Ga₂Al₂As₃Sb [C2, #5], (001)-plane biaxial strain: -1% by DFT-r2SCAN -> strain energy per atom 2.037 meV per atom, avg. in-plane stress (+ = tension) -1.357 GPa